We ran rev-vdW-DF2 on the band of the Si-O stretch of OH bonded to In and Si (mixed with the motion of the slab's own bonds; one mode per cell) at the reacting site before the step In-O-H* + HfCl4 → In-O-HfCl3* + HCl (earlier: InMe3 binds at O-H and loses Me as CH4, then H2O replaces the grafted group's Me with OH, releasing CH4 (twice)) on Q³ α-cristobalite SiO<sub>2</sub>(101) surface (4.9 SiOH nm⁻²) (in-plane cell area of 1.6 nm²) (remark: such values missed their lab check in r2SCAN+rVV10) and found that its harmonic vibrational frequency is 790 1/cm.
We ran HSE06-D3(BJ)//r2SCAN+rVV10 with a CCSD(T) cluster correction on the etch step (*N)SiF3 + HF(g) → *NH + SiF4(g) (HF breaking the last Si-N back bond; once the site has reacted with 2 HF; the site also has a dative bond to *NH2) on amorphous Si<sub>3</sub>N<sub>4</sub> surface terminated with 4.3 NH<sub>2</sub> and 4.3 NH per nm² (silicon atom with starting bonds of 1.61, 1.61 and 1.63 Å to fluorine and 1.73 and 2.15 Å to nitrogen, losing the 1.73 Å bond, 1.16 nm² simulation cell) (remark: not checked against measurements; its edge-sharing tetrahedra may be unusually reactive; one patch of a glass that a learned potential made; one site of one small amorphous model; the surface is metastable, as it has a lower form) and found that its reaction energy from separated reactants to separated products is -0.52 eV, its reaction energy from separated reactants to adsorbed products is -1.10 eV and its desorption energy of the gas-phase product is 0.58 eV.